Computed values

Crystal; Symmetry; System; Functional; Remark; Result
cubic Mo; Im-3m, no. 229; Sb impurity on the (110) surface, unreconstructed vicinal (5 4 -1) surface, steps along [1-11], terrace width 11.5 Å, one Sb per 8.1 Å of step length, relative to Sb substituting for a surface-layer Mo atom at the terrace center; PBEsol; "not checked against measurements; the guest largely left this site as it relaxed"; site energy (in place of a top-layer Mo atom at the step's foot) 1.38 eV
cubic BP; F-43m, no. 216; carbon on a boron site at a coherent twin boundary (CTB) on (111), polar rotation twin boundary, defect charge +1, with respect to the same defect in the bulk on the lower-energy side; PBEsol on rescaled r²SCAN geometries (VASP); "not checked against measurements; uncertain by about 0.005 eV from the potential step across the fault"; "site energy (1.0 Å from the fault's middle towards the anion face, in hexagonal stacking) 0.041 eV; site energy (1.6 Å from the fault's middle towards the cation face, in cubic stacking) 0.082 eV; site energy (3.6 Å from the fault's middle towards the anion face, in cubic stacking) 0.014 eV"